First-principles data

PET-OMat-S (machine-learned potential) predicts that IrSn₄(001) (Ccce) (9.5-Å-thick slab) has a γ_surf of 0.75 J m-2.